First-principles data

Compound & Space group & Case & Functional & Phonon thermal conductivity [W m⁻¹ K⁻¹] & κ_lat without phonon-isotope scattering [W m⁻¹ K⁻¹] & Polycrystalline lattice thermal conductivity (100 nm grain size) [W m⁻¹ K⁻¹] & Phonon thermal diffusivity D_ph [mm²/s] & Volumetric specific heat at constant volume [MJ/(m³ K)] & Heat-capacity-weighted mean anharmonic linewidth relative to frequency (%) \\
\hline
CuCo3(PO4)4 & Pm & at 600 K & r2SCAN+U & 1.9 & 1.9 & 1.8 & 0.60 & 3.18 & 4.8 \\